Simulation summary

We ran DFT (LDA) on a sheet of Hf2PtSnS8 and found that its electron affinity is 5.57 eV.
We ran HSE06@PBE on a 2D slab of ordered MoS1.5Se0.5 (ε_biax = +2.4% in plane) (remark: doubtful) and found that its electron affinity is 4.42 eV.
We ran LAK on a 2D slab of antimony oxysulfide (uniaxial strain of +2.4% in the sheet plane, transverse to the shortest primitive vector) and found that its electron affinity is 3.15 eV.
We ran DFT (LDA) on a sheet of PbZnSe2 (remark: doubtful) and found that its electron affinity is 5.24 eV.
We ran DFT-PBEsol on a sheet of AuHO2 (-0.75% uniaxial strain along a shortest lattice vector) (remark: doubtful) and found that its electron affinity is 5.08 eV.
When a 2D slab of ZrSnSe4 (zirconium tin selenide) (ε_biax = +3% in plane) is calculated with DFT-HSE06, the electron affinity is 6.32 eV.
When a 2D slab of zinc oxide is calculated with DFT-PBE, the electron affinity is 3.64 eV.
We ran DFT-PBE on a 2D slab of SnBiSbTe4 and found that its electron affinity is 4.39 eV.
We ran rSCAN on a 2D slab of ordered Sb2Se1.5Te1.5 (ε_biax = +3% in plane) and found that its electron affinity is 5.25 eV.
When a 2D slab of gallium telluride is calculated with HSE06@PBE, the electron affinity is 3.64 eV.
We ran DFT (LDA) on a 2D slab of bismuth sulfobromide and found that its electron affinity is 5.22 eV.
We ran DFT-PBE on a 2D slab of WPCl (ε_biax = +4% in plane) (remark: doubtful) and found that its electron affinity is 5.51 eV.